Simulation summary

[r2SCAN+D3(BJ)-ATM] C₁₀H₁₀F₄N₂Zn (space group P2₁/c): ΔH_f = -0.56 eV/atom
[optB88-vdW] ZrMo₂Se₄Te₂ (space group Cm) (remark: doubtful: it includes the strain energy of another functional's geometry): ΔH_f = -0.63 eV/atom
[GGA-PBEsol] ordered GeS₀.₂Se₀.₈ (space group I4/m): ΔH_f = -0.26 eV/atom
[RPA@r2SCAN] ScSnH5 (space group Immm): ΔH_f = 0.19 eV/atom
[AM05] HfNb₂N (space group P4/nmm) (remark: doubtful: it includes the strain energy of another functional's geometry): ΔH_f = -0.87 eV/atom
[HSE06] Co2Ag2CuNi (space group C2/m) (remark: doubtful: it includes the strain energy of another functional's geometry): ΔH_f = 0.13 eV/atom
[r2SCAN+D3(BJ)] W3TaS8 (space group P-6m2) (remark: doubtful: it includes the strain energy of another functional's geometry): ΔH_f = -1.07 eV/atom
[r²SCAN] Eu₂H₃Br (space group P3̄m1): ΔH_f = -1.17 eV/atom
[optB88-vdW] Mg₄Sn₂STe₅ (space group P3m1) (remark: doubtful: it includes the strain energy of another functional's geometry): ΔH_f = -0.75 eV/atom
[GGA-PBEsol] Ru₂NiAl₃ (space group P4/mmm): ΔH_f = -0.67 eV/atom
[SevenNet-l3i5+D3(BJ) (machine-learned potential)] Sb₄Te₃ (space group R3̄m): ΔH_f = -0.10 eV/atom
[r²SCAN] TiVPb₂S₈ (space group P3̄m1) (remark: doubtful: it includes the strain energy of another functional's geometry): ΔH_f = -0.60 eV/atom
[r²SCAN] NbFe₃Te₄ (space group P4̄3m): ΔH_f = -0.20 eV/atom
[rev-vdW-DF2] ScBi₃Sb₂Se₉ (space group P3m1): ΔH_f = -0.55 eV/atom
[r2SCAN+D3(BJ)] Hf₄TiSSe₉ (space group Cm): ΔH_f = -1.53 eV/atom
[HSE06] Hf₃Pb (space group Cmcm) (remark: doubtful: it includes the strain energy of another functional's geometry): ΔH_f = -0.04 eV/atom